Formula; Symmetry; Case; Theory; Remark; Result; lab value
ordered In₀.₅Ga₀.₅P; P3m1, No. 156; -1.2% biaxial strain in the (0001) plane; GGA-PBEsol; -; theoretical minimum direct energy gap 0.682 eV; unstrained In0.5Ga0.5P (alloy, F-43m): band gap 1.9 eV (298 K, direct, random alloy (disordered Ga/In))
Al₂AsGa₂Sb₃; Pm, No. 6; -; DFT-LDA; doubtful: it includes the strain energy of another functional's geometry; formation energy -0.2 eV per atom; -
In4Al2As3Sb3; Cm; -; PET-OMat-S (machine-learned potential); without LO-TO splitting; ω_max(Γ) 311 cm^-1; -
anatase TiO2; I41/amd; at 12 GPa; GW (G₀W₀@PBE); -; theoretical VBM–CBM gap 3.5 eV; TiO2 (anatase, I41/amd) at ambient pressure: band gap 3.2 eV